r2SCAN on HSE06 geometries predicts that the H–Y complex (H_i–Y_Al) in aluminum nitride (charge 0, spin 1/2, about Cs symmetry, nucleus: N with 4 Al at 1.88 to 1.91 Å, 2.27 Å from the atom with the most spin) (remark: this charge is never the stable one; in a test radical the isotropic part was over 25% off the all-electron value) has a ¹⁴N isotropic hyperfine coupling constant of 12.2 MHz and a ¹⁴N dipolar HFCC A_dip (A∥ = A_iso + 2A_dip) of 4.06 MHz.

r2SCAN on HSE06 geometries predicts that Be on B's site next to N on B's site in h-BN [P63/mmc] (at the measured lattice, charge 0, spin 1/2, about Cs symmetry, nucleus: N with 3 N at 1.34 to 1.40 Å, part of the defect and with the most spin) (remark: in a test radical the isotropic part was over 25% off the all-electron value) has a ¹⁴N isotropic hyperfine coupling constant of 43.8 MHz and a ¹⁴N dipolar HFCC A_dip (A∥ = A_iso + 2A_dip) of 31.0 MHz.

HSE06 gives Hg on Si's site in beta-Si3N4 [P63/m] (charge -3, spin 1/2, about Cs symmetry, nucleus: N with 3 Si at 1.74 to 1.75 Å, 3.33 Å from the atom with the most spin, mean of 2 alike) (remark: this charge is never the stable one) a ¹⁴N isotropic hyperfine coupling constant of 3.53 MHz, a ¹⁴N dipolar HFCC A_dip (A∥ = A_iso + 2A_dip) of 0.94 MHz, a quadrupolar coupling constant CQ for nitrogen-14 of -2.44 MHz, an EFG asymmetry (Vxx − Vyy)/Vzz of 0.05, an integrated spin magnetization in the atom's Voronoi volume of 0.028 electrons and a spin-up minus spin-down s occupation in the atom's PAW sphere of 0.001 electrons.

PBEsol on HSE06 geometries predicts that the vacancy–Sc complex (Va_Ga–Sc_Ga) in gallium(III) nitride (charge 0, spin 3/2, about Cs symmetry, nucleus: N with 3 Ga at 1.94 to 1.95 Å, 3.61 Å from the atom with the most spin) has a ¹⁴N isotropic hyperfine coupling constant of 8.04 MHz, a ¹⁴N dipolar HFCC A_dip (A∥ = A_iso + 2A_dip) of 9.72 MHz, a quadrupolar coupling constant CQ for nitrogen-14 of 2.47 MHz and an integrated spin magnetization in the atom's Voronoi volume of 0.655 electrons.